DFT results

Calculations on SrSeO4 (I41/a) (temperature: 300) with Boltzmann equation in r²SCAN yield a mean phonon thermal conductivity at 300 K calculated with the r2SCAN functional of 3.52 W/m-K, a κ$_{lat}$ along the lowest-conductivity axis (T = 300 K, BTE, r²SCAN) of 2.80 W/m-K, a ratio of largest to smallest principal lattice thermal conductivity at 300 K from the phonon Boltzmann equation at the r²SCAN level of 1.39, a ⟨Γ/ω⟩ (phonon BTE, r2SCAN, 300 K) of 1.80 % and a proportion of κ$_{L}$ due to wave-like phonon tunnelling at 300 K (Boltzmann equation, r2SCAN) of 7.59 %.
With Boltzmann equation in r²SCAN, we obtain for spinel zinc gallium oxide (temperature: 300) a mean phonon thermal conductivity at 300 K calculated with the r2SCAN functional of 23.68 W/m-K, a κ$_{lat}$ along the lowest-conductivity axis (T = 300 K, BTE, r²SCAN) of 23.68 W/m-K, a ratio of largest to smallest principal lattice thermal conductivity at 300 K from the phonon Boltzmann equation at the r²SCAN level of 1.00, a ⟨Γ/ω⟩ (phonon BTE, r2SCAN, 300 K) of 1.54 % and a proportion of κ$_{L}$ due to wave-like phonon tunnelling at 300 K (Boltzmann equation, r2SCAN) of 3.32 %. In experiments on ZnGa2O4 (Fd-3m), the thermal conductivity is 22.1 W/(m K) (spinel, single crystal, 298 K).
Calculations on AgCuCdSiSe4 (Pc) (temperature: 300) with Boltzmann equation in r²SCAN yield a mean phonon thermal conductivity at 300 K calculated with the r2SCAN functional of 1.06 W/m-K, a κ$_{lat}$ along the lowest-conductivity axis (T = 300 K, BTE, r²SCAN) of 0.96 W/m-K, a ratio of largest to smallest principal lattice thermal conductivity at 300 K from the phonon Boltzmann equation at the r²SCAN level of 1.20, a ⟨Γ/ω⟩ (phonon BTE, r2SCAN, 300 K) of 4.17 % and a proportion of κ$_{L}$ due to wave-like phonon tunnelling at 300 K (Boltzmann equation, r2SCAN) of 11.76 %.
Calculations on Cd$_{2}$OS (Pna2$_{1}$, #33) (temperature: 300) with Boltzmann equation in r²SCAN yield a mean phonon thermal conductivity at 300 K calculated with the r2SCAN functional of 3.83 W/m-K, a κ$_{lat}$ along the lowest-conductivity axis (T = 300 K, BTE, r²SCAN) of 3.60 W/m-K, a ratio of largest to smallest principal lattice thermal conductivity at 300 K from the phonon Boltzmann equation at the r²SCAN level of 1.19, a ⟨Γ/ω⟩ (phonon BTE, r2SCAN, 300 K) of 1.34 % and a proportion of κ$_{L}$ due to wave-like phonon tunnelling at 300 K (Boltzmann equation, r2SCAN) of 3.33 %.
Calculations on Ca$_{2}$Ge$_{3}$O$_{8}$ (C2/m, #12) (temperature: 300) with Boltzmann equation in r²SCAN yield a mean phonon thermal conductivity at 300 K calculated with the r2SCAN functional of 7.51 W/m-K, a κ$_{lat}$ along the lowest-conductivity axis (T = 300 K, BTE, r²SCAN) of 6.06 W/m-K, a ratio of largest to smallest principal lattice thermal conductivity at 300 K from the phonon Boltzmann equation at the r²SCAN level of 1.65, a ⟨Γ/ω⟩ (phonon BTE, r2SCAN, 300 K) of 2.52 % and a proportion of κ$_{L}$ due to wave-like phonon tunnelling at 300 K (Boltzmann equation, r2SCAN) of 6.46 %.
Calculations on Sc2TeO6 (P42/mnm) (temperature: 300) with Boltzmann equation in r²SCAN yield a mean phonon thermal conductivity at 300 K calculated with the r2SCAN functional of 18.31 W/m-K, a κ$_{lat}$ along the lowest-conductivity axis (T = 300 K, BTE, r²SCAN) of 18.11 W/m-K, a ratio of largest to smallest principal lattice thermal conductivity at 300 K from the phonon Boltzmann equation at the r²SCAN level of 1.03, a ⟨Γ/ω⟩ (phonon BTE, r2SCAN, 300 K) of 1.17 % and a proportion of κ$_{L}$ due to wave-like phonon tunnelling at 300 K (Boltzmann equation, r2SCAN) of 2.32 %.
With Boltzmann equation in r²SCAN, we obtain for CdZn2O3 (Cmc21) (temperature: 300) a mean phonon thermal conductivity at 300 K calculated with the r2SCAN functional of 11.54 W/m-K, a κ$_{lat}$ along the lowest-conductivity axis (T = 300 K, BTE, r²SCAN) of 9.90 W/m-K, a ratio of largest to smallest principal lattice thermal conductivity at 300 K from the phonon Boltzmann equation at the r²SCAN level of 1.37, a mean relative phonon linewidth at 300 K (r2SCAN) of 1.2 % and a proportion of κ$_{L}$ due to wave-like phonon tunnelling at 300 K (Boltzmann equation, r2SCAN) of 1.67 %.
With Boltzmann equation in r²SCAN, we obtain for Cu$_{2}$ZnSiTe$_{2}$Se$_{2}$ (P1, #1) (temperature: 300) a mean phonon thermal conductivity at 300 K calculated with the r2SCAN functional of 5.45 W/m-K, a κ$_{lat}$ along the lowest-conductivity axis (T = 300 K, BTE, r²SCAN) of 5.26 W/m-K, a ratio of largest to smallest principal lattice thermal conductivity at 300 K from the phonon Boltzmann equation at the r²SCAN level of 1.09, a ⟨Γ/ω⟩ (phonon BTE, r2SCAN, 300 K) of 1.80 % and a proportion of κ$_{L}$ due to wave-like phonon tunnelling at 300 K (Boltzmann equation, r2SCAN) of 1.61 %.